## ordered PtGe₀.₅Si₀.₅(010) surface (space group Pmc2₁), 6.1 Å film
PET-OMat-S (machine-learned potential) results
surface energy σ: 1.44 J/m^2

## Hf₂Ta₃C₅(010) surface (space group Immm), 9.0 Å film
DFT-PBE results
remark: doubtful: it includes the strain energy of another functional's geometry
surface energy σ: 1.56 J/m^2

## ordered InAs₀.₄Sb₀.₆(100) surface (space group I4̄m2), 9.2 Å film
DFT-PBE results
surface energy σ: 0.37 J/m^2

## ordered Hg₀.₂₅Zn₀.₇₅S(010) surface (space group Cm), 9.6 Å film
LAK results
remark: doubtful: it includes the strain energy of another functional's geometry
surface energy σ: 0.40 J/m^2

## ordered Mg₀.₅Cd₀.₅Te(112̄0) surface (space group R3m), 4.6 Å film
DFT-PBEsol results
surface energy σ: 0.31 J/m^2

## Si₂CGe(100) surface (space group Pmn2₁), 10.1 Å film
PET-OMat-S (machine-learned potential) results
surface energy σ: 0.97 J/m^2

## MgO (space group P42/mnm), (100) surface, 13.9 Å film
AM05 results
remark: doubtful: it includes the strain energy of another functional's geometry
surface energy σ: 1.05 J/m^2
measured: MgO (Fm-3m): surface energy = 1.2 J/m² ((100) face, fracture energy, fracture experiments)

## ordered MgS₀.₅Se₀.₅(112̄0) surface (space group R3m), 4.1 Å film
MACE-MPA-0 (machine-learned potential) results
surface energy σ: 0.40 J/m^2

## Ti2HfCN2 (space group Imm2), (010) surface, 6.5 Å film
DFT-PBEsol results
surface energy σ: 1.67 J/m^2

## θ-Al₂Cu(101) surface, 3.8 Å film
DFT-PBE results
surface energy σ: 1.14 J/m^2

## orthorhombic molybdenum hemicarbide(001) surface, 7.8 Å film
revPBE results
remark: doubtful: it includes the strain energy of another functional's geometry
surface energy σ: 3.12 J/m^2

## wurtzite MgTe (space group P63mc), (10-10) surface, 15.8 Å film
SevenNet-0 (machine-learned potential) results
surface energy σ: 0.28 J/m^2